First-principles data

DFT-r2SCAN gives TiTaNbRh (F-43m) a volume per atom of 16.1 A^3/atom.
DFT-r2SCAN gives tetragonal ZnPtZr₄ (I422) a mean net atomic charge of Zr from Bader analysis of 0.80 e, a mean net atomic charge of Pt from Bader analysis of -2.12 e and a mean net atomic charge of Zn from Bader analysis of -1.09 e.
DFT-r2SCAN gives cubic InRh₂Ca (Fm3̄m) an average atomic basin volume of calcium from Bader analysis of 11.3 Å^3, an average atomic basin volume of rhodium from Bader analysis of 20.9 Å^3 and an average atomic basin volume of indium from Bader analysis of 17.4 Å^3.
r2SCAN shifted to the HSE06 gap gives PON (P32) a real part of the refractive index at 589 nm with the electric field perpendicular to c of 1.80 and a refractive index for 589 nm light polarised parallel to the c-axis of 1.82.
DFT-r2SCAN gives tetragonal Mn₃CoN₄ (I4̄2m) a CIELAB lightness L* of 74, an a* of -3, a b* (CIELAB color) of -4 and a C*ab of 5.
r2SCAN+rVV10 predicts that monoclinic C₁₂H₁₂FeO₆ (P2₁/c) has a bulk modulus B0 of 32 GPa.
DFT-r2SCAN predicts that trigonal AgLuSe₂ (P3̄m1) has a selenium 4p band centre (filled states only, valence band top at zero) of -2.73 eV.
r2SCAN+rVV10 predicts that C8H21NO3Se (P-1) has a C 2p orbital occupancy per atom of 3.1, a carbon 2p band centre (filled states only, valence band top at zero) of -4.85 eV, a H 1s orbital occupancy per atom of 0.7, a hydrogen 1s band centre (filled states only, valence band top at zero) of -5.24 eV, an O 2p orbital occupancy per atom of 4.9 and an oxygen 2p band centre (filled states only, valence band top at zero) of -2.21 eV.
r2SCAN+rVV10 gives PbSnGeCl6 (P42nm) a Ge 4s orbital occupancy per atom of 1.9, a germanium 4s band centre (filled states only, valence band top at zero) of -6.27 eV, a Ge 4p orbital occupancy per atom of 1.5, a Cl 3p orbital occupancy per atom of 5.4 and a chlorine 3p band centre (filled states only, valence band top at zero) of -3.00 eV.
DFT-r2SCAN predicts that orthorhombic Al₃Ba₄Si (Pmm2) has a formation enthalpy of -0.29 eV/atom.
DFT-r2SCAN predicts that Cs2S5O16 (P21) has an elastic modulus c11 of 21.1 GPa, an elastic modulus c12 of 11.6 GPa, an elastic modulus c13 of 10.3 GPa, an elastic modulus c22 of 17.7 GPa, an elastic modulus c23 of 8.1 GPa and an elastic modulus c33 of 24.8 GPa.
r2SCAN+rVV10 predicts that triclinic FeC₃O₃S (P1̄) has a formation enthalpy of -0.66 eV/atom.